First-principles data

We ran r2SCAN ΔSCF on r2SCAN+rVV10 geometries on a surface O atom (bonded to Si, and to Si of the adsorbate; 0.4 Å below the adsorbate-free surface's top heavy atom) beside the adsorbed product of the step O-H* + Si(OEt)4 → O-Si(OEt)3* + EtOH on hydroxylated α-cristobalite SiO2(101) (single silanols, 4.9 OH/nm²) (coverage = 0.61/nm2) (remark: its lab check passed, but had no case like this; the product may have lower forms) and found that its O 1s core-electron binding energy (CEBE) from the adsorbate-free substrate's vacuum level on a scale anchored to one measured line is 538.03 eV, its oxygen 1s core-electron binding energy shift (ΔCEBE) from the same level in the substrate is 0.06 eV, its ΔBE_initial(O 1s) vs. substrate peak is 0.09 eV and its core-hole screening contribution to the O 1s BE shift relative to the substrate signal is -0.03 eV.